an amorphous Al2O3/bixbyite In2O3(001) heterostructure containing a near-interface N_O center with extra H (7.2 Å deep in bixbyite-phase In2O3, relative to interface 1) was studied in TASK (remark: one site in one model; a metastable level in HSE06; the passivant doesn't stay bonded at the defect; a nearby site is lower; a lower state of another sort isn't counted; includes a wider rearrangement of the stack; an unsure charge correction; its depth differs with its charge; the same calculation in HSE06 missed its lab check), where its ε(+5/+4) above E_V of bixbyite In2O3 equals 0.28 eV.